DFT results

## monoclinic C4H11NO2 in P21/c
r2SCAN+rVV10 results
bulk modulus B: 15 GPa

## Y2Cu2Al in Immm
DFT-r2SCAN results
bulk modulus B: 83 GPa

## orthorhombic Nb3MnB7 in Cmcm
DFT-r2SCAN results
bulk modulus B: 278 GPa

## rhombohedral CaBi2TiO6 in R3
DFT-r2SCAN results
bulk modulus B: 83 GPa

## triclinic IrSi3P2 in P1
DFT-r2SCAN results
bulk modulus B: 142 GPa

## orthorhombic Er2FeC4 in Ibam
DFT-r2SCAN results
bulk modulus B: 161 GPa

## MgPd3Zn2 in P4/mmm
DFT-r2SCAN results
bulk modulus B: 136 GPa

## ZrPd9Bi2 in P4/mmm
DFT-r2SCAN results
bulk modulus B: 150 GPa